Computed values

When a freestanding (111)-oriented ZrO₂ thin film 10 cation layers thick, cut from the ferroelectric orthorhombic Pca2_1 phase (polar axis c, bare) is calculated with r2SCAN+rVV10 (remark: the same calculation in HSE06 missed its lab check; the k-mesh can miss a band edge), the bulk-based ionization potential (IP) of the positive polar face is 5.76 eV and the ionisation energy from the bulk band edge (polarisation's negative face) is 9.06 eV.
We ran HSE06 on r2SCAN geometries on an O atom (bonded to 1 In, 1 Ga and 2 Zn; 3.12 Å from the defect) at interstitial H (charge -1; as H on metal; nearest metals Zn at 1.6 Å, Zn at 1.8 Å, Ga at 2.8 Å, Ga at 3.0 Å and In at 3.1 Å) in melt-quenched amorphous InGaZnO₄ (quench rate 3 K/ps) (remark: such values missed their lab check; a learned potential made the glass; usually not the lowest form at this charge) and found that its ¹⁷O quadrupole coupling constant (C_Q) is -3.71 MHz.
We ran LAK with a full core hole on r2SCAN geometries on an O atom (neighbours Ga at 1.83 Å (which has 4 O), Zn at 1.94 Å (4 O), In at 2.10 Å (5 O); 3.05 Å from the defect) at an O vacancy (charge +2; the missing O was bonded to 1 In, 2 Ga and 1 Zn; nearest metals Ga at 2.1 Å, Ga at 2.2 Å, In at 2.7 Å, Ga at 3.0 Å and Zn at 3.1 Å) in amorphous phase of In-Ga-Zn-O with 2:1:1 cation stoichiometry (1 eV broadening, energy scale calibrated to ZnO's measured peak) (remark: such values missed their lab check; a learned potential made the glass; includes a lasting rearrangement of the glass) and found that its oxygen K-edge XAS onset (0.25 Mb cross-section threshold) is 531.77 eV, its centroid energy of the O K-edge absorption spectrum between 528 and 548 eV is 538.45 eV, its O K-edge XAS peak position (1st of 4 peaks) is 533.7 eV, its hν at the 2nd of 4 O K-edge absorption maxima is 535.8 eV, its E_peak (O K-edge absorption, peak 3 of 4) is 538.6 eV and its location of the 4th of 4 maxima in the O K-edge absorption cross-section is 546.3 eV.
When the reaction [C5H7O2]* + MoCp2H2 → H* + [C5H7O2]MoH(C5H5)2* (MoCp2H2 = bis(cyclopentadienyl)dihydridomolybdenum) at a full inhibitor layer of acetylacetone (enol) (bound by Hacac → C5H7O2* + ½ H2; 3.4 per nm²) on clean TiN(100) (1.78 nm² cell, gas at 10 Pa) is calculated with transition-state theory on rev-vdW-DF2//r2SCAN+rVV10 (remark: not checked against measurements; a structure isn't fully relaxed; from a constrained structure, not a true saddle; the final products' energy is unknown; with estimated vibrations), the log10 of the net rate per site in s⁻¹ at 150 °C, ignoring competing reactions is -69.0, the log10 of the net rate per site in s⁻¹ at 250 °C, ignoring competing reactions is -56.0 and the log10 of the net rate per site in s⁻¹ at 350 °C, ignoring competing reactions is -47.1.
We ran harmonic transition-state theory on optB88-vdW//rev-vdW-DF2 on the decomposition of adsorbed Mo(NH)Br₂ to adsorbed MoBr₂ and NH over the Mo/N-terminated (001) surface of β-Mo₂N (remark: the same calculation in rev-vdW-DF2 missed its lab check on barriers; the saddle has no imaginary mode on a rigid slab) and found that its log10 k_fwd (s⁻¹) at 200 °C is 6.1, its log10 k_fwd (s⁻¹) at 300 °C is 7.4, its log10 k_fwd (s⁻¹) at 400 °C is 8.3 and its lg(k_rev/s⁻¹) at 300 °C, site-normalised, unit coverages is 4.7.
We ran ωB97X-D3(BJ) on gaseous nPrNH2⁺ (doublet, cation of: propylamine) and found that its q_Hirshfeld(CH₃ group) is 0.12 e, its lowest CH₂ Hirshfeld group charge is 0.12 e, its most positive Hirshfeld charge on a single CH₂ group is 0.24 e, its q_Hirshfeld(NH₂ group) is 0.52 e, its Hirshfeld N_α − N_β for the CH₃ group is 0.04 and its minimum stockholder (Hirshfeld) spin population summed over the atoms of one CH₂ group is 0.13.
We ran DFT (PBEsol) on Mg+V co-substituted AlN in the zinc blende structure (cation site fractions: Mg 33.3%, V 16.7%) (stress-free, one quasi-random Al24Mg16V8N48 cell) (remark: not checked against measurements) and found that its E − E_wz is 41.0 meV per formula unit.
When the reaction Al(C2H5)(Cp)* → Al(Cp)* + C2H5* on Al-terminated Al3Ti(110) is calculated with rev-vdW-DF2 (remark: this method missed its lab check; the saddle has no imaginary mode on a rigid slab), the E_TS − E_IS, with the adsorbed reactant as initial state is 0.07 eV.
We ran scalar-relativistic MP2 on an isolated pair of neutral Sr and I atoms (lowest electronic state found, head-on collision, by centre-of-mass energy) (remark: not checked against measurements) and found that its minimum internuclear distance at a collision energy of 1 eV is 2.220 Å, its minimum internuclear distance at a collision energy of 3 eV is 2.119 Å, its minimum internuclear distance at a collision energy of 10 eV is 1.906 Å, its minimum internuclear distance at a collision energy of 30 eV is 1.621 Å, its minimum internuclear distance at a collision energy of 100 eV is 1.266 Å and its minimum internuclear distance at a collision energy of 300 eV is 0.966 Å.
We ran r2SCAN ΔSCF on r2SCAN+rVV10 geometries on a C atom (in C6H14NSi; bonded to 3 H and C; one of 4 alike) of reacted SiH3(NiPr2) (split into C6H14NSi (on Rh) and 3 × H (on Rh)) on bare Rh(111) (coverage 1.01 per nm²) (remark: not checked against measurements; other products may be lower; the hole is probably overscreened in this small cell; a charge-transfer final state, so the main line may lie higher) and found that its C 1s CLS (reference: C bonded to 3 H and C in SiH₃(NiPr₂) gas, adsorbate-free surface WF added) is -0.48 eV and its core-hole relaxation part of the work-function-corrected ΔE_B(C 1s) w.r.t. C attached to 3 H and C in gas-phase SiH₃(NiPr₂) (adsorbate-free surface's φ added) is -1.43 eV.
When the surface step NH* + O* → OH* + N* over Si-terminated NbSi₂(101̄2) is calculated with harmonic transition-state theory on rev-vdW-DF2 (remark: this method missed its lab check on barriers; the surface itself rearranges), the log10 of the forward rate constant in site⁻¹ s⁻¹ at 200 °C and unit coverages is 2.5, the log10 of the forward rate constant in site⁻¹ s⁻¹ at 300 °C and unit coverages is 4.3, the log10 of the forward rate constant in site⁻¹ s⁻¹ at 400 °C and unit coverages is 5.6 and the lg(k_rev/s⁻¹) at 300 °C, site-normalised, unit coverages is 11.3.
When one Au atom on free-standing monolayer graphene with a single-hexagon pore of six missing atoms is calculated with RPBE on r2SCAN+rVV10 geometries (remark: the same calculation in r2SCAN+rVV10 missed its lab check), the adsorption energy at the most stable site, relative to the isolated atom (positive = bound) is 5.31 eV and the most favourable site energy, adatom on the perfect sheet taken as zero is -5.52 eV.
We ran r2SCAN+rVV10 on the 8-cation-layer α-Al₂O₃(0001) slab (corundum, R3̄c) in vacuum (indexed on a 4.8 × 4.8 × 13.0 Å cell, with 1 × (O replaced by NH) on each face per 20 Å² cell) (remark: the same calculation in HSE06 missed its lab check; sensitive to the arrangement of H; the k-mesh can miss a band edge) and found that its ionization energy from the bulk VBM averaged over both surfaces is 6.37 eV.
We ran r2SCAN+rVV10 on the etch step (*O)3Si(NH2) + HF(g) → (*O)2SiF(NH2) + *OH (HF breaking the Si-O back bond) on α-cristobalite SiO₂(101) at a single-silanol coverage of 4.9 groups/nm² (1.63 nm² cell) (remark: charges from the smooth valence density) and found that its QTAIM charge of the reacting Si atom in the transition state is 3.21 e, its QTAIM charge of the reacting O atom in the transition state is -1.56 e, its QTAIM charge of the reacting F atom in the transition state is -0.81 e and its QTAIM charge of the reacting H atom in the transition state is 0.70 e.
When gaseous Sn(dmamp) (name: (1-dimethylamino-2-methyl-2-propoxo)tin) is calculated with binary-encounter-Bethe (BEB) theory on Hartree-Fock orbitals with an ωB97M-V threshold (remark: not checked against measurements), the total ionization cross section at an incident electron energy of 8 eV is 1.22 Å², the total ionization cross section at an incident electron energy of 10 eV is 2.05 Å², the total ionization cross section at an incident electron energy of 12 eV is 3.03 Å², the total ionization cross section at an incident electron energy of 15 eV is 4.94 Å², the total ionization cross section at an incident electron energy of 20 eV is 9.49 Å² and the total ionization cross section at an incident electron energy of 30 eV is 16.4 Å².
We ran rev-vdW-DF2 on CH₃CH₂C* → CH₃CHC* + H* on Ir(211) (remark: this method missed its lab check) and found that its E_TS − E_IS, with the adsorbed reactant as initial state is 0.47 eV.
We ran DFT (PBEsol) on Hf₀.₇₅Zr₀.₂₅O₂ (polar orthorhombic Pca2₁) doped with La on 6.25% of the cation sublattice and charge-balanced by vacancies on 1.56% of O sites (stress-free, one quasi-random Hf23Zr7La2O63 cell, single domain, axis 1 the long one and 3 along the polarization as counted from fluorite) (remark: not checked against measurements) and found that its C44 is 83 GPa, its C55 is 78 GPa and its C66 is 111 GPa.
We ran r2SCAN+rVV10 on HfO₂ (polar orthorhombic Pca2₁) doped with Cd on 6.25% of the cation sublattice and charge-balanced by vacancies on 3.12% of O sites (stress-free, one quasi-random Hf30Cd2O62 cell, single domain, axis 1 the long one and 3 along the polarization as counted from fluorite) (remark: not checked against measurements) and found that its d33 piezoelectric coefficient is -1.6 pm/V, its d31 piezoelectric coefficient is -1.7 pm/V, its d32 piezoelectric coefficient is -2.4 pm/V, its d15 piezoelectric coefficient is -1.6 pm/V, its d24 piezoelectric coefficient is 6.0 pm/V and its effective piezoelectric coefficient d33,f of a clamped film along c is -2.97 pm/V.
When self-trapped holes (a peroxide at charge +2) in amorphous In-Ga oxide (In:Ga = 1:5) (on atoms within a few Å of an O site at the top of the valence band, originally bonded to Ga at 1.81 Å, Ga at 1.98 Å, In at 2.07 Å, Fermi level at the conduction band minimum, against the perfect film) is calculated with HISS (remark: a learned potential made the glass; not checked against measurements, and a related check on crystals missed; one site in one model), the formation energy in charge state +2 is 5.53 eV.
When the reaction [CH3S]* + HfCl4 → Cl* + [CH3S]HfCl3 at a full inhibitor layer of methanethiol (bound by MeSH → CH3S* + ½ H2; 6.1 per nm²), less one molecule per cell, on clean (111) facet of Cu (1.48 nm² cell) is calculated with rev-vdW-DF2//r2SCAN+rVV10 (remark: not checked against measurements), the reaction energy to the fully separated products, referenced to the separated reactants is 0.63 eV.
We ran r2SCAN-D4/SMD//B3LYP-D4 on the aqueous oxidation of the Si-H bond of Si(SiH3)3-H (a cluster model of silicon) by peracetic acid (3 further explicit waters, etchant at 1 mol/L, one-step oxidation) (remark: this method missed its lab check) and found that its Gibbs free energy of association of the separated reactants into the reactant complex at 25 °C is 24.3 kJ/mol, its Gibbs energy of activation Δ‡G from separate reactants (T = 25 °C, making Si–O and H–O, breaking Si–H and O–O, transferring 2 H) is 76.6 kJ/mol and its product-complex free energy at 25 °C, referenced to the free reactants is -375.3 kJ/mol.
We ran PBEsol + Landauer transport on Cl substituting for Si at the (131) twin boundary in C54 TiSi2 (1.37 solute atoms per nm², with a the shortest axis and c the longest) (remark: the same calculation in r2SCAN missed its lab check on pure metals' clean boundaries; may not be converged) and found that its solute-induced increase in specific grain boundary resistance is 0 fΩ m², its RA product is 1.92 fΩ m², its average reflection probability R is 54.5 % and its area-normalised Landauer conductance, G/A is 0.2838 ×10¹⁵ S/m².
We ran DLPNO-CCSD(T)/CBS//B3LYP-D4 plus ωB97M-V/SMD solvation on the reaction H₂O + AlCl₂(AsH₂)(H₂O) → AsH₃ + AlCl₂(OH)(H₂O) in aqueous solution (undissociated molecules at 1 mol/L in pure water, no explicit solvent) (remark: checked against only a few measurements) and found that its change in Gibbs energy on reaction at 25 °C is -80.0 kJ/mol.
When Mo(110)-(2×1)-O (0.5 ML, threefold hollow sites) after adsorption of 3.6 Cl atoms/nm² (1.12 nm² cell) is calculated with r2SCAN+rVV10 (remark: a rebuilt layer, which a real surface needn't reach), the Bader charge state (average net charge) of newly added Cl attached to 3 Mo is -0.55 e and the ⟨d(Cl–Mo)⟩ for added Cl bonded to 3 Mo is 2.569 Å.
When the aqueous half-reaction [RuOF4(HF)] + 2 e⁻ ⇌ [RuF5(OH)]²⁻ is calculated with LC-ωPBE-D3(BJ)/SMD//B3LYP-D4 with no outer waters and a literature proton hydration energy (remark: the same calculation in ωB97M-V/SMD missed its lab check; the method's mean absolute error on like measurements is 0.44 V), the standard reduction potential vs. SHE is 2.25 V.
We ran PBEsol with a finer k-mesh on r2SCAN+rVV10 geometries on (001)-oriented polar orthorhombic HfO₂ (space group Pca2_1) between short-circuited nitrogen-terminated TaN(111) electrodes (8 cation planes thick, rock-salt TaN strained to fit the film, abrupt single-domain model, polarization counted from cubic fluorite) (remark: the same calculation in HSE06 missed its lab check; an electrode reconstructed) and found that its Φ_n (P pointing away from the interface) is 1.48 eV, its n-type SBH (polarization into the interface) is 2.89 eV, its p-type SBH (polarization away from the interface) is 3.01 eV and its hole barrier height for polarization directed toward the interface is 1.60 eV.
We ran RPBE on rescaled PBEsol geometries on a free-standing 0.58 nm diameter [0001] nanowire of Co (P63/mmc) (10 atoms per repeat) (remark: this method missed its lab check on elements' work functions) and found that its Φ is 4.16 eV.
We ran r2SCAN-D4//ωB97X-D3(BJ) on gaseous SnMe(OH)3 (name: trihydroxo(methyl)tin) (remark: not checked against measurements) and found that its vertical ionisation energy (VIE) is 9.95 eV, its IP_ad is 9.62 eV, its AEA is 0.59 eV and its E(neutral) − E(anion) at the anion's equilibrium geometry is 1.96 eV.
When a substitutional gold impurity at the molybdenum site (AuMo) in 2H-MoS₂ is calculated with HSE06 hybrid DFT (remark: spin-orbit coupling matters here, and is left out; less sure for a partly filled d or f shell), the E(0/-1) - E_VBM is 0.71 eV and the E_CBM - E(0/-1) is 0.74 eV.
We ran r2SCAN-D4/SMD//B3LYP-D4 on the breaking of the Hf-O bond in a cluster model of HfO₂, Hf(OH)₃-OHf(OH)₃, on reaction with H₂SO₄ in the aqueous phase (3 further explicit waters, etchant at 1 mol/L, its parts already together, a path on which the metal first binds the new group) (remark: this method missed its lab check; the change with temperature is unreliable; the metal has fewer neighbors than in many solids, so may react far more easily than its film; the metal may hold too few waters; ωB97M-V's barriers on metals are below measured ones; forms with a further bridge, which can be much lower, were left out) and found that its log10 of the Eyring rate constant per bond (s⁻¹) at 80 °C and 1 M preassociated etchant is 5.1 and its log10 of the Eyring rate constant per bond (s⁻¹) at 160 °C and 1 M preassociated etchant is 6.6.
We ran scalar-relativistic r2SCAN on an isolated neutral Fe–Y atom pair (lowest electronic state found, relative to the separate atoms) (remark: not checked against measurements) and found that its interaction energy at a separation of 0.25 Å is 10357.6 eV, its interaction energy at a separation of 0.3 Å is 6841.0 eV, its interaction energy at a separation of 0.35 Å is 4536.3 eV, its interaction energy at a separation of 0.4 Å is 3140.9 eV, its interaction energy at a separation of 0.45 Å is 2255.8 eV and its interaction energy at a separation of 0.5 Å is 1649.3 eV.
We ran r2SCAN meta-GGA on the CsCl-type NiAl Σ3 (552)/(112)[11̄0] asymmetric tilt boundary (remark: a lower structure may exist) and found that its shortest Al-Al contact is 2.60 Å, its minimum Al-Ni distance is 2.33 Å and its shortest Ni-Ni contact is 2.37 Å.